{"formula": "O-vacancy defect with NH added, near the a-HfO₂/a-InGaZn₄O₇ heterointerface", "case": "0.6 Å into the a-InGaZn₄O₇ from interface 1", "xc": "HISS", "remark": "one site in one model; not checked against measurements", "binding energy (positive if bound) relative to a free NH radical (charge +1 before and after) [eV]": 3.99, "binding energy (positive if bound) relative to a free NH radical (charge 0 before and after) [eV]": 5.48}
{"formula": "hexagonal BN", "case": "B_N defect, at the measured lattice, charge 0, atom: B with 3 N at 1.45 to 1.47 Å, 2.9 Å from the defect", "xc": "r2SCAN ΔSCF", "remark": "such values missed their lab check, which had only other elements", "core-level B 1s binding-energy shift (relative to the perfect crystal) [eV]": 0.08, "initial-state part of the B 1s shift (relative to the perfect crystal) [eV]": 0.15, "final-state (screening) part of the B 1s shift (relative to the perfect crystal) [eV]": -0.07}
{"formula": "vacant O site in amorphous In–Ga–Zn oxide (In:Ga:Zn = 2:1:1)", "xc": "HSE06 (relaxed in HSE06) + transition-state theory with r2SCAN prefactors", "remark": "a learned potential made the glass; not checked against measurements", "standard deviation over samples of the activation energy of the defect's diffusivity (charge +2, 100 to 400 °C) [eV]": 0.20}
{"formula": "an adatom of Pt on free-standing monolayer 2H-WSe2", "xc": "r2SCAN+rVV10", "most stable charge with Fermi level in mid gap [e]": 0.00}
{"formula": "the gas-phase oxidative addition RhCl(PF3)2 + HCl → RhHCl2(PF3)2", "xc": "r2SCAN-D4//ωB97X-D3(BJ)", "remark": "the same calculation in ωB97M-V missed its lab check on transition metals' reaction enthalpies", "reaction enthalpy at 298 K [kJ/mol]": -79.5}
{"formula": "quartz (O₂Si)", "sg": "P3₂21, no. 154", "case": "As_O defect", "xc": "DD-RSH-CAM", "remark": "the host's gap may be too wide; this method missed its lab check", "transition level above valence band (+3/+2) [eV]": 3.11, "transition level below conduction band (+3/+2) [eV]": 7.82, "transition level above valence band (0/-1) [eV]": 7.28, "transition level below conduction band (0/-1) [eV]": 3.65}
{"formula": "the gas-phase protolysis MoOCl4 + N2H4 → MoO(NH2NH)Cl3 + HCl", "xc": "ωB97X-D3(BJ)", "activation entropy at 298 K and 1 bar (from separated reactants, singlet path) [J/(mol K)]": -178.4, "zero-point contribution to the activation enthalpy (from separated reactants, singlet path) [kJ/mol]": -5.3}
{"formula": "4H-CSi", "sg": "P6₃mc, no. 186", "case": "Sb_C defect, 4H, hexagonal C site, charge state +1", "xc": "PBEsol (partly with r2SCAN force constants) + T-matrix", "remark": "not checked against measurements; the defect's scattering is probably a little low; a weak resonance can come from the cell's size; from a small supercell, whose images affect the defect strongly", "resonant phonon-scattering frequency [THz]": 3.8}
{"formula": "MoSi₂", "sg": "I4/mmm, no. 139", "case": "Hᵢ defect", "xc": "r²SCAN", "remark": "not checked against measurements", "formation energy relative to that of H's most stable site (extreme Mo-rich limit, where a native defect costs no energy) [eV]": 0.93, "formation energy relative to that of H's most stable site (extreme Si-rich limit, where a native defect costs no energy) [eV]": 0.66, "formation energy relative to that of H's most stable site (chemical potentials midway between their two extremes) [eV]": 0.00}
{"formula": "exchange reaction SiHCl₃(g) + SiH₂I₂(g) → SiCl₃I(g) + SiH₃I(g)", "xc": "transition-state theory with Eckart tunneling on PW6B95-D3(BJ)//ωB97X-D3(BJ)", "remark": "not checked against measurements", "log10 of the rate constant in cm³ molecule⁻¹ s⁻¹ (100 °C, high-pressure limit)": -40.4, "log10 of the rate constant in cm³ molecule⁻¹ s⁻¹ (200 °C, high-pressure limit)": -35.0, "log10 of the rate constant in cm³ molecule⁻¹ s⁻¹ (300 °C, high-pressure limit)": -31.5, "log10 of the rate constant in cm³ molecule⁻¹ s⁻¹ (400 °C, high-pressure limit)": -28.9}
{"formula": "gas-phase reaction SnH2 → Sn + H2", "xc": "ωB97M-V", "remark": "not checked against measurements; spin-contaminated; the products need a change of spin", "activation enthalpy at 298 K (one step) [kJ/mol]": 131.5, "Gibbs energy of activation at 298 K and 1 bar (one step) [kJ/mol]": 133, "Gibbs energy of activation at 500 K and 1 bar (one step) [kJ/mol]": 134, "Gibbs energy of activation at 700 K and 1 bar (one step) [kJ/mol]": 135, "activation entropy at 298 K and 1 bar (one step) [J/(mol K)]": -4}
{"formula": "ScF⁺ formation from gas-phase ScOF (e⁻ + ScOF → ScF⁺ + O + 2e⁻)", "xc": "B2GP-PLYP-D3(BJ)//ωB97X-D3(BJ)", "remark": "not checked against measurements", "thermochemical threshold energy at 0 K [eV]": 13.33}
{"formula": "the gas-phase reaction NH3 + Si(CH3)(OSiH3)3 → CH4 + Si(NH2)(OSiH3)3", "case": "second reactant: a molecular model of a methyl; surface modeled: a low-k organosilicate", "xc": "ωB97X-D3(BJ)", "activation entropy at 298 K and 1 bar (from separated reactants, singlet path) [J/(mol K)]": -151.3, "zero-point contribution to the activation enthalpy (from separated reactants, singlet path) [kJ/mol]": -3.3}
{"formula": "Cu₂O(100) with 5.6×10¹⁴ cm⁻² bridging OH (copper native oxide model)", "case": "reaction Ru(EtCp)2 → C14H17Ru* + H* (by C-H scission; Ru(EtCp)2 = bis(ethylcyclopentadienyl)ruthenium) at a full inhibitor layer of aniline (bound by aniline + OH* → C6H6N* + H2O; 4.2 per nm²), at a gas pressure of 10 Pa, in a 1.43 nm² simulation cell", "xc": "transition-state theory on r2SCAN+rVV10", "remark": "not checked against measurements; a surface atom is drawn up, over an unknown barrier; from a constrained structure, not a true saddle; with estimated vibrations", "Arrhenius activation energy of the reaction from the adsorbed state (250 °C) [eV]": 3.50, "log10 of the prefactor of the reaction from the adsorbed state in s⁻¹ (250 °C)": 14.0, "log10 of the rate constant of the reaction from the adsorbed state in s⁻¹ (250 °C)": -19.7, "log10 of the reaction probability per collision (250 °C)": -32.3}
{"formula": "Mo(110) + 8.0 F nm⁻² (terrace)", "case": "etch step *MoOF2 + *F → MoOF3(g) (the Mo is an adatom, and takes F from the terrace), 1.12 nm² surface cell", "xc": "r2SCAN+rVV10", "remark": "the open-shell product is less sure", "zero-point correction to the reaction energy (to the separated products) [eV]": -0.04}
{"formula": "otherwise Cl-covered Ge(001)-2×1", "case": "reaction SiH3CH3(g) → SiH2CH3* + H* (dissociative adsorption) at the two atoms of one dimer (bare Ge and bare Ge), 2.56 nm² cell", "xc": "HSE06-D3(BJ)//r2SCAN+rVV10 with a ωB97M-V cluster correction", "remark": "not checked against measurements", "adsorption energy before reaction (negative if bound) [eV]": -1.00, "reaction energy (from the separated reactants to the product) [eV]": -1.88}
{"formula": "β-N₄Si₃", "sg": "P6₃/m, no. 176", "case": "Ge_Si–Hᵢ complex, charge -1, Cs symmetry, local vibrational mode: the 2nd highest of 2, a bend or wag of H across its bond to N", "xc": "RPBE at r2SCAN's lattice", "remark": "may lie within the host's longitudinal optical band", "harmonic wavenumber [cm-1]": 1146}
{"formula": "hydrogen-passivated Si(100)-2×1 surface with a single H on every dimer atom", "case": "N atom (in C2H6N; bonded to 2 C, and to Si of the surface) of reacted Sn(NMe2)4 (split into C6H18N3Sn (on Si) and C2H6N (on Si)), surface coverage 0.85 nm⁻²", "xc": "PBEsol ΔSCF on r2SCAN+rVV10 geometries", "remark": "its lab check passed, but had no case like this; other products may be lower", "core-level N 1s binding energy (from the vacuum level of the adsorbate-free surface, calibrated to one measured line) [eV]": 402.90}
{"formula": "OH⁻-induced Si–N scission of Si(OSiH₃)₂(OH)-NHSiH₃ (SiON cluster model) in water", "case": "extra explicit waters: 3, etchant: 1 M, mechanism: associative", "xc": "PBE0-D3(BJ)/SMD//B3LYP-D4", "remark": "this method missed its lab check; ωB97M-V's Si-N barriers are far below those from measured etch rates", "Gibbs energy barrier at 25 °C (largest rise from the reactants or any minimum reached first) [kJ/mol]": 50.6, "log10 of the Eyring rate per bond in s⁻¹ (25 °C, 1 mol/L of etchant)": 3.9}
{"formula": "perovskite cell of 8 SrTiO₃ units with 4 of its strontium atoms replaced by calcium", "case": "one quasi-random cell, (001) film at -3% biaxial strain, space group P42mc, pseudocubic axes a ≤ b, single domain at 0 K and fixed strain", "xc": "GGA-PBEsol", "remark": "the same calculation in r2SCAN+rVV10 missed its lab check; the perovskite cell's tilts and polarity may come from its cation order; for one orientation of the dopants; the cell is polar, so this may be a frozen ferroelectric's response; r2SCAN+rVV10 missed a lab check of how strain shifts anatase's soft mode; omits the quantum motion that keeps real SrTiO3 non-polar", "polarization induced by 1 MV/cm (normal to the film, in the softer sense) [μC/cm²]": 2.36, "energy density stored at 1 MV/cm (normal to the film, in the softer sense) [J/cm³]": 1.20}
{"formula": "α-BW", "sg": "I4₁/amd, no. 141", "case": "geometry optimized at the r²SCAN level", "xc": "r²SCAN", "product ρλ of resistivity and mean free path (constant mean free path, along a) [×10⁻¹⁶ Ω m²]": 9.25, "product ρλ of resistivity and mean free path (constant mean free path, along c) [×10⁻¹⁶ Ω m²]": 14.3, "product ρλ of resistivity and mean free path (constant mean free path, from the conductivity's mean over directions) [×10⁻¹⁶ Ω m²]": 10.5}
{"formula": "amorphous In-Ga-Zn oxide (In:Ga:Zn = 3:1:1)", "case": "In atom (bonded to 6 O at 2.13 to 2.20 Å), defect-free, quenched sample 1", "xc": "r2SCAN with semicore states", "remark": "such values missed their lab check, which had only other elements; a learned potential made the glass; the sign means little, as η is near 1", "quadrupole coupling C_Q of ¹¹⁵In [MHz]": -143}
{"formula": "gaseous BCl2(acac)", "case": "name: (acetylacetonato)dichloroborane", "xc": "ωB97M-V//ωB97X-D3(BJ)", "C 2p share of the orbital emptied by vertical ionization [%]": 55, "O 2p share of the orbital emptied by vertical ionization [%]": 32, "Cl 3p share of the orbital emptied by vertical ionization [%]": 9, "root-mean-square radius of the orbital emptied by vertical ionization [Å]": 1.9}
{"formula": "gas-phase dissociative ionization e⁻ + GeMe3(NC4H8) → GeMe3⁺ + NC4H8 + 2 e⁻", "case": "ligand: pyrrolidino", "xc": "PBE0-D3(BJ)//ωB97X-D3(BJ)", "remark": "not checked against measurements", "thermochemical threshold energy at 0 K [eV]": 9.32}